Calculated properties

PBEsol on rescaled r2SCAN geometries gives cleavage along the (211) plane of rhodium metal (Rh) [#225] (cut between atomic planes 0.78 Å apart) (remark: not checked against measurements; may be of another magnetic state) a relaxed work of separation W$_{sep}$ in the 1×1 surface cell (both surfaces combined) of 5.66 J/m^2, an unrelaxed work of separation (both surfaces combined) of 5.83 J/m^2 and an ideal cleavage strength (rigid separation, estimated at the opening where the r2SCAN stress peaks) of 36.4 GPa.

RPBE on rescaled r2SCAN geometries predicts that cleavage along the (10$\bar{1}$0) plane of Al$_{3}$Pd$_{2}$ [#164] (D513 structure, cut between atomic planes 1.22 Å apart, with Al outermost on one side and Pd and Al on the other, reconstructed in a cell of 5.16 × 8.43 Å) (remark: not checked against measurements) has a Griffith work of fracture after relaxation (both fracture surfaces together, lowest-energy structure identified by r2SCAN) of 2.39 J/m^2.